Q: What does DFT (r2SCAN) give for an O atom (bonded to 3 Ga; 2.48 Å from the defect) at an O vacancy holding two H (charge 0; as two H on metals; the missing O was bonded to 1 In and 2 Ga; nearest metals Ga at 2.0 Å, In at 2.0 Å, Ga at 2.4 Å, Ga at 3.0 Å and Ga at 3.2 Å) in amorphous indium gallium oxide with an atomic In:Ga ratio of 1:5 (remark: such values missed their lab check; a learned potential made the glass)?
A: The C_Q (e²qQ/h) of ¹⁷O is 4.17 MHz and the EFG asymmetry parameter η is 0.20.

Task: estimate the PBE0-D3(BJ) on r²SCAN+rVV10 geometries result for the reaction Si-O + H2S → Si-SH + H-O of one molecule with one Si-O bond in OSG (SiCOH) with one methyl group per three Si atoms (modeled as Si₃₀C₁₀O₅₅H₃₀) (for one representative 1.62 Å Si–O bond, attacked Si coordinated by 4 O, leaving O by 2 Si, Si–O–Si angle 137°) (remark: barely checked against measurements; the glass is a bond-switching model; probably about 0.2 eV too low, to judge by coupled cluster on molecules; the attacked bond doesn't fully break).
Answer: reaction barrier measured from the free molecule and the empty glass 1.86 eV and reaction barrier measured from the molecule's most stable state beside the bond 1.94 eV

Q: What does rev-vdW-DF2 give for the SiH₃CH₃* → SiH₂CH₃* + H* step on Si-terminated NbSi₂(10-12) at a N(CH₃)₂ precoverage of 3.9 nm⁻² (supercell area of 1.53 nm²) (remark: this method missed its lab check on clean surfaces' barriers; the surface itself rearranges; the layer rearranges into a higher form than its reference, and a lower one may exist)?
A: The E_a,rev (from separately adsorbed products) is 0.95 eV.

Task: estimate the DFT (PBEsol) result for randomly distributed substitutional Nb on Cu sites in cubic Cu (copper) (space group Fm-3m, no. 225) (5.8 for every 100 atomic sites of the perfect crystal).
Answer: shortest Nb–Nb distance 2.54 Å, shortest Nb–Cu distance 2.54 Å and shortest Cu–Cu distance 2.44 Å

Q: What does r²SCAN ΔSCF on r²SCAN+rVV10 geometries give for a C atom (in C2H5S; bonded to 2 H, C and S) of reacted EtSH (split into C2H5S (on Al) and H (on O)) on clean a-Al₂O₃ slab (adsorbate coverage of 0.90 per nm²) (remark: not checked against measurements; one small patch, and a learned potential made the glass; other products may be lower)?
A: The core-level C 1s binding-energy shift relative to C bonded to 2 H, C and S in gaseous EtSH is -1.20 eV, the initial-state part of the C 1s shift (relative to C bonded to 2 H, C and S in gaseous EtSH) is -0.20 eV and the final-state (screening) part of the C 1s shift (relative to C bonded to 2 H, C and S in gaseous EtSH) is -1.00 eV.

Task: estimate the DFT (r2SCAN) result for cubic TaC (tantalum carbide) (space group Fm-3m, no. 225) (under (111)[11-2] shear, all other stress components relaxed) (remark: past the first instability in r2SCAN).
Answer: shear-induced dilatation at 35% shear strain 8.1 %, shear-induced dilatation at 38.5% shear strain 9.7 %, shear-induced dilatation at 42% shear strain 11.5 %, shear-induced dilatation at 45.5% shear strain 13.4 %, shear-induced dilatation at 49% shear strain 15.6 % and shear-induced dilatation at 52.5% shear strain 17.9 %

Q: What does HSE06 on r²SCAN geometries give for an O atom (bonded to 1 In and 2 Ga; 3.82 Å from the defect) at an O vacancy holding one H (charge +1; as H on metal; the missing O was bonded to 1 In and 2 Ga; nearest metals Ga at 1.8 Å, Ga at 1.9 Å, In at 2.4 Å, Ga at 3.2 Å and Ga at 3.5 Å) in amorphous phase of In-Ga-Zn-O with 1:4:1 cation stoichiometry (remark: such values missed their lab check; a learned potential made the glass)?
A: The C_Q (e²qQ/h) of ¹⁷O is 5.67 MHz.

Task: estimate the r²SCAN on r²SCAN+rVV10 geometries result for 2H-MoSe₂ (P63/mmc) substitutionally doped with iron to 6.7×10²⁰ cm⁻³ (4.17% of the molybdenum sites) (bulk vdW solid, neutral dopant array, undoped-host lattice parameters from r2SCAN+rVV10, site point group mm2, SOC off) (remark: not checked against measurements; another form is close in energy, and other methods may prefer it).
Answer: energy of the conduction valley at 0.25 of the way from K to H relative to the band edge in the undoped host 0.179 eV, doping-induced change in the energy of the conduction valley at 0.25 of the way along K→H relative to the CBM -0.021 eV, E_VBM − E_v(K) in the undoped host 0.322 eV and change on doping in the depth of the valence valley at K below the valence band edge 0.084 eV

Q: What does HSE06 on r²SCAN geometries give for AlAs (F-43m) with Ge on 6.25% of the As sites (1.4×10²¹ cm⁻³) (periodic array of neutral dopants, at the undoped r2SCAN lattice, no spin-orbit coupling) (remark: not checked against measurements)?
A: The number of mobile holes per impurity atom is 1 and the calculated undoped band-gap energy E_g0 is 2.085 eV.

Task: estimate the hybrid DFT (HSE06) result for the Hᵢ–F(O) complex in α-quartz germania (charge +1, spin 1/2, about C1 symmetry, nucleus: O with 2 Ge at 1.76 Å, 1.76 Å from the atom with the most spin) (remark: this charge is never the stable one).
Answer: net p-electron spin within the atom's projector augmented-wave sphere 0.092 electrons

Q: What does HSE06 on r²SCAN+rVV10 geometries give for polar Pca2₁ HfO₂ containing In on 6.25% of cation sites together with compensating O-site vacancies on 1.56% of O sites ((111) thin film, -2% epitaxial strain, one Hf₃₀In₂O₆₃ SQS supercell, lowest unconstrained path found for ferroelectric switching of 32 f.u.)?
A: The calculated bandgap energy (at the transition state) is 5.3 eV.

Task: estimate the HSE06 on r²SCAN geometries result for an O atom (bonded to 2 In and 2 Zn; 2.84 Å from the defect) at interstitial H (charge -1; as H on metal; nearest metals In at 1.9 Å, In at 2.0 Å, In at 2.2 Å, In at 3.0 Å and Zn at 3.3 Å) in amorphous indium zinc oxide with an atomic In:Zn ratio of 2:1 (remark: such values missed their lab check; a learned potential made the glass; usually not the lowest form at this charge; includes a lasting rearrangement of the glass).
Answer: C_Q (e²qQ/h) of ¹⁷O 1.90 MHz